melt-quenched amorphous InGaZnO4 (quench rate 270 K/ps), Zn atom (neighbours O at 1.95, 2.01 and 2.04 Å; H at 1.59 Å; nearest metal Zn at 2.71 Å; 1.59 Å from the defect) at interstitial H (charge -1; as H on metal; nearest metals Zn at 1.6 Å, Zn at 2.0 Å, In at 2.7 Å, Ga at 2.8 Å and Zn at 3.1 Å)
functional: r2SCAN ΔSCF
remark: not checked against measurements; a learned potential made the glass; usually not the lowest form at this charge; includes a lasting rearrangement of the glass; without the cell's charged background, about 0.2 eV higher per unit of positive charge
ΔBE(Zn 2p) relative to the Zn mean in the defect-free film: -0.16 eV

In/1H-MoS2 free-standing monolayer with one S2 double vacancy, both S atoms of a column removed (one In atom), adatom at its adsorption site, supercell with 79 sheet atoms
functional: HSE06+rVV10 on r2SCAN+rVV10 geometries
HOMO energy relative to the vacuum level on the atom's side: -5.57 eV
LUMO energy relative to the vacuum level on the atom's side: -4.41 eV

the 180° domain wall on (100) in tetragonal PbTiO3, with a and b clamped to SrTiO3
functional: DFT-r2SCAN
remark: not checked against measurements
domain wall energy: 244.2 mJ/m²
Ea for one-step motion of the whole domain wall, per unit area: 203.1 mJ/m²
polarization change from one side of the DW to the other: 207.1 μC cm⁻²

amorphous In-Ga-Zn-O (In:Ga:Zn = 5:1:6), Zn atom (bonded to 5 O; to 4 O without the defect; 2.38 Å from the defect) at interstitial H (charge -1; as a hydroxyl; nearest metals In at 2.2 Å, Zn at 2.4 Å, Zn at 2.5 Å, In at 2.5 Å and In at 2.9 Å)
functional: DFT-r2SCAN
remark: such values missed their lab check; a learned potential made the glass; metals trap two of the electrons, and in HSE06 such forms are almost never as stable as charge +1; includes a lasting rearrangement of the glass
C_Q(⁶⁷Zn): 15.2 MHz
quadrupolar asymmetry parameter ηQ: 0.51

amorphous HfO2 with 6.7 OH/nm², reaction [C6H5S]* + HfCp(NMe2)3 → NMe2* + [C6H5S]Hf(C5H5)(NMe2)2 (HfCp(NMe2)3 = (cyclopentadienyl)tris(dimethylamido)hafnium) at a full inhibitor layer of benzenethiol (bound by PhSH + OH* → C6H5S* + H2O; 4.2 per nm²), 1.19 nm² supercell
functional: r2SCAN+rVV10
remark: not checked against measurements; one patch of a glass that a learned potential made
reaction energy before product desorption, relative to the separated reactants: -0.70 eV
reaction energy including product desorption, relative to the separated reactants: 0.09 eV

reaction of [Zn(H2O)6]²⁺ with N2H4 in water to give [Zn(N2H4)(H2O)5]²⁺ and H2O, ligand, in any protonation state: hydrazine
functional: LC-ωPBE-D3(BJ)/SMD//B3LYP-D4 with no outer waters
remark: the same calculation in ωB97M-V/SMD missed its lab check; the method's mean absolute error on like measurements is 8.8 log units
log10 of the complex formation constant at 25 °C: 4.3

the aqueous cleavage of the Ga-N bond of [Ga(OH)3-NH2]⁻ (a cluster model of GaN in an alkali) by F⁻, 3 further explicit waters, etchant at 1 mol/L, a path on which the metal first binds the new group
functional: DLPNO-CCSD(T)/CBS//B3LYP-D4 plus ωB97M-V/SMD solvation
remark: this method missed its lab check; continuum solvation is poor at so high a charge; the metal has fewer neighbors than in many solids, so may react far more easily than its film; the metal may hold too few waters; ωB97M-V's barriers on metals are below measured ones
Gibbs free energy of activation ΔG‡ at 25 °C for the greatest climb from the reactants or any previously reached minimum: 58.8 kJ/mol
log10(k_Eyring/s⁻¹) per bond at 25 °C with 1 mol/L etchant: 2.5

amorphous oxide of Ga and Zn in the atomic ratio 2:1, O atom (neighbours Ga at 1.82 Å (which has 3 O), Ga at 1.90 Å (4 O), Ga at 1.96 Å (5 O); 2.89 Å from the defect) at an O vacancy (charge +1; the missing O was bonded to 2 Ga and 1 Zn; nearest metals Ga at 1.9 Å, Zn at 2.0 Å, Ga at 2.2 Å, Ga at 3.2 Å and Ga at 3.5 Å)
functional: DFT-r2SCAN
remark: not checked against measurements; a learned potential made the glass; this form is never the stable one in HSE06
¹⁷O Fermi contact term: -68.0 MHz
smallest-magnitude ¹⁷O A-tensor principal component: -53.0 MHz
intermediate-magnitude principal component of the oxygen-17 hyperfine interaction: -54.0 MHz
largest-magnitude principal component of the oxygen-17 hyperfine interaction: -98.0 MHz

the reaction SiH* → H* + Si* on Ir(111)
functional: r2SCAN+rVV10//rev-vdW-DF2
remark: the same calculation in rev-vdW-DF2 missed its lab check; the saddle is mainly another motion than the bond's breaking
transition-state energy relative to the adsorbed reactant: 0.75 eV

amorphous In-Ga-Zn-O (In:Ga:Zn = 3:1:1), O atom (bonded to 4 In; 2.86 Å from the defect) at an O vacancy holding one H (charge +1; as H on metal; the missing O was bonded to 3 In and 1 Ga; nearest metals Ga at 1.7 Å, In at 2.3 Å, In at 2.6 Å, In at 2.7 Å and In at 3.3 Å)
functional: LAK on r2SCAN geometries
remark: such values missed their lab check; a learned potential made the glass
¹⁷O quadrupolar coupling constant C_Q: 1.70 MHz

2H-WSe2, complex formed by a N-on-Se substitution and an O-on-Se substitution, 2H polytype, at the measured lattice, charge -1, atom: W with 1 N at 2.02 Å, 1 O at 2.09 Å and 4 Se at 2.54 to 2.55 Å, 2.0 Å from the defect
functional: HSE06 ΔSCF on r2SCAN geometries
remark: such values missed their lab check, which had only other elements
W 4f XPS chemical shift relative to the defect-free host: -0.06 eV

zinc and silicon co-doped AlN, hexagonal BN-like polymorph with planarity enforced, 8.33% and 8.33% of cation sites respectively, film constrained in plane to the (0001) net of the wurtzite phase, equibiaxial strain +3%, alloy modeled by one Al40Zn4Si4N48 SQS
functional: DFT-PBEsol
remark: not checked against measurements
lattice constant a: 3.202 Å
cell length c: 4.307 Å

amorphous Al2O3 with 7.2 OH per nm², reaction [C2H3O2]* + MoO2Br2 → Br* + [C2H3O2]MoO2Br* at a full inhibitor layer of acetic acid (bound by AcOH + OH* → C2H3O2* + H2O; 5.4 per nm²), 1.11 nm² cell, gas at 10 Pa
functional: transition-state theory on rev-vdW-DF2//r2SCAN+rVV10
remark: not checked against measurements; a chelated product may be lower; from a constrained structure, not a true saddle; includes a rearrangement of the surface; one patch of a glass that a learned potential made; other bonds change too; the product can fall back, so it assumes a further step that takes 1 s; the reference layer relaxed to a lower form; the slab has a lower form; with estimated vibrations
log10 of the site-normalised net rate (s⁻¹) at 250 °C, parallel reactions not considered: -18.1
log10 of the site-normalised net rate (s⁻¹) at 400 °C, parallel reactions not considered: -17.2
log10 of the site-normalised net rate (s⁻¹) at 550 °C, parallel reactions not considered: -16.5

reaction Ni(CH3N(CH3)CH2C(CH3)O)(dmap)* → Ni(dmap)* + CH3N(CH3)CH2C(CH3)O* on Ni(111), dmap: 1-dimethylamino-2-propoxide
functional: harmonic transition-state theory on r2SCAN+rVV10//rev-vdW-DF2
remark: the same calculation in rev-vdW-DF2 missed its lab check on barriers; no saddle was found on the path
decadic logarithm of the forward rate coefficient in s⁻¹ at 200 °C: 10.4
decadic logarithm of the forward rate coefficient in s⁻¹ at 300 °C: 11.1
decadic logarithm of the forward rate coefficient in s⁻¹ at 400 °C: 11.6
common logarithm of the rate constant of the back reaction in s⁻¹ per site, at 300 °C and unit coverages: 9.0

regular C-C bond near the interface of SiO2 with the (0001) and (000-1) faces of 4H-SiC (model 4), 1.1 Å into the 4H-SiC from interface 1, the Si face, (0001), of 4H-SiC against SiO2, total charge 0, reaction: C-C + H2 → C-H + H-C
functional: RPBE
remark: one path at one site in one model; not checked against measurements
ΔE‡ (forward): 3.62 eV
reverse reaction barrier: 3.23 eV
reaction energy, ΔE: 0.40 eV

hcp Ru (20-21)[1-210] symmetrical tilt grain boundary containing Co, replacing Ru, 4.18 solute atoms per nm²
functional: r2SCAN + Landauer transport
remark: this method missed its lab check on pure metals' clean boundaries; what a magnetic solute adds depends strongly on the functional; the functionals differ on the solute's moment; may not be converged
ΔγGB (specific resistance change from the clean GB): 0.147 fΩ m²
RA product: 0.613 fΩ m²
mean electron reflectance: 47.9 %
G/A (Landauer): 0.7819 ×10¹⁵ S/m²

amorphous SiO2 with 4.1 OH/nm², reaction O-H* + MoO2Cl2 → O-MoO2Cl* + HCl at a full inhibitor layer of 1,2,4-triazole (bound by triazole + OH* → C2H2N3* + H2O; 3.4 per nm²), 1.45 nm² supercell, gas pressure 10 Pa
functional: transition-state theory on HSE06-D3(BJ)//r2SCAN+rVV10
remark: not checked against measurements; one patch of a glass that a learned potential made; the slab has a lower form; with estimated vibrations
log10 of the site-normalised net rate (s⁻¹) at 250 °C, parallel reactions not considered: -16.5
log10 of the site-normalised net rate (s⁻¹) at 400 °C, parallel reactions not considered: -12.9
log10 of the site-normalised net rate (s⁻¹) at 550 °C, parallel reactions not considered: -10.5

single Br-for-Ni substitution 5.0 Å under the mixed Ni–Si termination of NiSi(010), c > a > b cell setting
functional: rev-vdW-DF2
remark: this method missed its lab check on pure metals; metastable, as a structure with a displaced host atom lies lower
substitution energy with Br referenced to HBr(g) − ½ H2(g) and Ni to ferromagnetic bulk Ni: 5.43 eV

cubic BN, interstitial Mg atom, charge state +2, free-carrier scattering neglected, defect concentration 1 × 10²⁰ cm⁻³
functional: HSE06 (partly with r2SCAN force constants) + T-matrix and Boltzmann transport
remark: the same calculation in r2SCAN missed its lab check on dopants that give free carriers; the defect's scattering is probably a little low; from a small supercell, whose images affect the defect strongly
avg. phonon-defect scattering rate (ΔIFC only, f = 3 THz): 0.66 ns⁻¹
avg. phonon-defect scattering rate (ΔIFC only, f = 4 THz): 2.2 ns⁻¹
avg. phonon-defect scattering rate (ΔIFC only, f = 6 THz): 14 ns⁻¹
avg. phonon-defect scattering rate (ΔIFC only, f = 8 THz): 58 ns⁻¹
avg. phonon-defect scattering rate (ΔIFC only, f = 12 THz): 310 ns⁻¹
avg. phonon-defect scattering rate (ΔIFC only, f = 16 THz): 180 ns⁻¹

LuRhSn (P-62m), r2SCAN structure
functional: LAK + Boltzmann transport with a constant mean free path
remark: not checked against measurements
relative resistivity change in a transverse magnetic field (orbital effect, averaged over three axes, B times mean free path of 100 T nm): 1.0 %
relative resistivity change in a transverse magnetic field (orbital effect, averaged over three axes, B times mean free path of 1000 T nm): 25 %
orbital LMR at B × MFP = 100 T nm (mean of three axes): 0.37 %
orbital LMR at B × MFP = 1000 T nm (mean of three axes): 7.6 %

Si (Fd-3m, cubic), under [211] uniaxial tensile stress
functional: DFT-r2SCAN
remark: this method missed its lab check
ideal tensile strength (first maximum of the true stress): 22.1 GPa
theoretical strength as a fraction of the modulus of elasticity E: 0.127

monocation [Al(H2P2O7)(H2O)5]⁺ in water solution, octahedral, singlet, ligand bound by 1 phosphoryl O, protonated at phosphoryl O ×2; ligand, in any protonation state: pyrophosphate
functional: ωB97M-V/SMD//B3LYP-D4 with 12 explicit outer waters
total charge on the outer waters from IAO population analysis: 0.63 e

Gd-doped wurtzite Ga0.75Sc0.25N with Gd on 2.08% of cation sites, zero stress, single Ga35Sc12GdN48 SQS, homogeneous polarization switching via the nonpolar h-BN-like phase
functional: HSE06 on r2SCAN+rVV10 geometries
remark: 4f levels left out
calculated band gap Eg (at the transition state): 2.69 eV

interstitial O near the interface of amorphous SiO2 on amorphous InGaZnO4, 1.1 Å into the amorphous InGaZnO4 from interface 2, bonded to 3 In at charge +2, bonded to 1 Ga + 2 Zn at charge -2
functional: DFT-HSE06
remark: one site in one model; this method missed its lab check
isotropic HFCC (17O) of the atom with the largest spin population, charge state -1: -83.7 MHz

monoclinic ZrO2(-111) with a bridging hydroxyl coverage of 4.5 OH/nm², reaction O-H* + O-HfCl3* → (O)2HfCl2* + HCl (later ligand exchange; following O-H* + HfCl4 → O-HfCl3* + HCl; the grafted Hf is bonded to two O and one OH of the surface), 1.33 nm² surface cell
functional: transition-state theory on HSE06-D3(BJ)//r2SCAN+rVV10
remark: r2SCAN+rVV10 missed its lab check on barriers; the products lie above the transition state; the saddle may be that of another motion
log10 of the rate constant in s⁻¹ at 100 °C: -7.9
log10 of the rate constant in s⁻¹ at 200 °C: -3.3
log10 of the rate constant in s⁻¹ at 300 °C: -0.4
log10 of the rate constant in s⁻¹ at 400 °C: 1.7

Mg-doped wurtzite ZnO with Mg on 33.3% of cation sites, biaxially strained (0%) (0001) film, single Zn32Mg16O48 SQS, coherent polarization reversal through the layered hexagonal phase
functional: r2SCAN+rVV10
remark: this method missed its lab check; real films switch at far lower fields
intrinsic coercive field from the maximum slope of the switching path, forward: 23.6 MV/cm
Ec (intrinsic, max. path slope, backward): 23.7 MV/cm

Au (Fm-3m), interstitial O, most stable site, O next to 4 Au, O taken from H2O with release of H2
functional: r2SCAN+rVV10 on rescaled r2SCAN geometries
remark: the same calculation in r2SCAN missed its lab check on heats of solution
solution energy without ZPE correction: 3.64 eV
heat of solution with the ZPE correction calculated in r2SCAN: 3.41 eV

chlorine incorporated in place of oxygen in an amorphous oxide of In, Ga and Zn in the atomic ratio 2:1:2, threefold O site in the pristine host, with Ga at 1.80 Å, Zn at 1.96 Å and In at 2.10 Å
functional: DFT-HSE06
remark: a learned potential made the glass; not checked against measurements; one site in one model
ΔE_rxn of O vacancy filling (½Cl2 reference, charge 0 → +1, EF = EC, negative when favored): -1.29 eV
ΔE_rxn of O vacancy filling (½Cl2 reference, charge +2 → +1, EF = EC, negative when favored): -1.76 eV

oxygen vacancy in amorphous gallium–zinc oxide (Ga:Zn atomic ratio 1:2), realization no. 5 of the 156-atom cell, electron chemical potential at the CBM, atomic reference ½O2
functional: DFT-r2SCAN
remark: a learned potential made the glass; not checked against measurements
formation energy of the most favorable site in the +2 charge state: 2.96 eV
formation energy of the most favorable site in the 0 charge state: 2.98 eV

polar orthorhombic (Pca21) ZrO2 with Mg on 3.12% of the cation sites and compensating vacancies on 1.56% of the O sites, (001) layer under equibiaxial strain of -1%, one Zr31MgO63 special quasi-random cell, domain-wall-free polarization reversal through the tetragonal phase
functional: DFT-r2SCAN
remark: not checked against measurements
activation barrier for ferroelectric switching: 32.9 meV per formula unit
ΔE between final and initial polarization states, E_final − E_initial, with dopants kept on their original sites: 8.6 meV per formula unit
switched charge density along c divided by two (Ps): 51.0 μC cm⁻²

monoclinic Hf0.5Zr0.5O2, space group P21/c, epitaxially strained to the (101) plane of the polar phase at +3% biaxial strain, in its own lowest-energy orientation, single Hf16Zr16O64 SQS
functional: r2SCAN+rVV10
remark: not checked against measurements
εr^S (static, mean): 18.7
static permittivity normal to the film (at fixed strain, with its long axis at about 45° to the film's normal, its twofold axis in the film's plane and the normal within its obtuse angle): 20.2
⟨ε∞⟩: 4.85
lowest eigenvalue of the clamped static dielectric tensor: 15.9
intermediate principal value of the clamped static dielectric tensor: 19.1
highest principal static relative permittivity at constant strain: 21.2

CH3I on Ru/Si-terminated RuSi(110) (CsCl prototype)
functional: r2SCAN+rVV10//rev-vdW-DF2
remark: the same calculation in rev-vdW-DF2 missed its lab check
surface binding energy of the adsorbate, Eb (negative if bound): -0.95 eV
energy of formation from CH4(g), HI(g) and H2(g): -0.22 eV